Formula & Space group & Theory & Result \\
\hline
monoclinic Ca$_{4}$Al$_{3}$CoO$_{10}$ & C2 & DFT (r2SCAN) & average distance d$_{avg}$ from Al to the 4 nearest atoms 1.808 Å; average distance d$_{avg}$ from Co to the 4 nearest atoms 1.881 Å \\
triclinic ordered Al$_{0.25}$Ga$_{0.75}$Se$_{2}$ & P1 & r2SCAN+D3(BJ) & average distance d$_{avg}$ from Al to the 4 nearest atoms 2.418 Å \\
orthorhombic MgAlInS$_{4}$ & P222 & DFT (r2SCAN) & average distance d$_{avg}$ from Al to the 4 nearest atoms 2.267 Å \\
monoclinic ordered Al$_{0.25}$Ga$_{0.75}$As$_{0.5}$Sb$_{0.5}$ & C2 & hybrid DFT (HSE06) & average distance d$_{avg}$ from Al to the 4 nearest atoms 2.564 Å; average distance d$_{avg}$ from Ga to the 4 nearest atoms 2.562 Å \\